Simulation summary

| Compound | Case | Method | Remark | Result |
|---|---|---|---|---|
| chlorinated (0001) surface of α-Al2O3 carrying 5.1 terminal (singly bonded) Cl and 5.1 bridging OH per nm² | C atom (in C9H24HfN3; bonded to 3 H and C; one of 3 alike) of the adsorbed product of the step O-H* + Hf(NEtMe)4 → O-Hf(NEtMe)3* + HNEtMe, θ = 0.73 nm⁻² | r²SCAN ΔSCF on r²SCAN+rVV10 geometries | its lab check passed, but had no case like this; the product may have lower forms | core-level C 1s binding energy (from the vacuum level of the adsorbate-free surface, calibrated to one measured line) 291.24 eV |
| half-monolayer (2×1) phase of O in triply coordinated sites on Mo(110) | C atom (bonded to 3 H and N; one of 4 alike) of intact adsorbed Hf(NEtMe)4, θ = 0.55 nm⁻² | r²SCAN ΔSCF on r²SCAN+rVV10 geometries | its lab check passed, but had no case like this; at best metastable, as a reacted form is lower | core-level C 1s binding energy (from the Fermi level, calibrated to one measured line) 284.96 eV |
| bare β-Si3N4(0001) | C atom (in C2H5Ga; bonded to 2 H, C and Ga) of reacted GaEt3 (split into C2H5Ga (on N) and 2 × C2H5 (on Si)), coverage 0.67 per nm² | r²SCAN ΔSCF on r²SCAN+rVV10 geometries | its lab check passed, but had no case like this; the surface is metastable, as it has a lower form; other products may be lower | core-level C 1s binding energy (from the vacuum level of the adsorbate-free surface, calibrated to one measured line) 289.54 eV |
| hydroxylated (001) face of monoclinic-phase HfO2 bearing 7.6 bridging OH groups per square nanometer | C atom (bonded to O and 2 C) of intact adsorbed hexafluoroacetylacetone (enol), θ = 0.95 nm⁻² | PBEsol ΔSCF on r²SCAN+rVV10 geometries | its lab check passed, but had no case like this; at best metastable, as a reacted form is lower | core-level C 1s binding energy (from the vacuum level of the adsorbate-free surface, calibrated to one measured line) 291.75 eV |